Calculations on Nd2CoS in Cmcm with r2SCAN meta-GGA yield a bulk modulus of 69 GPa.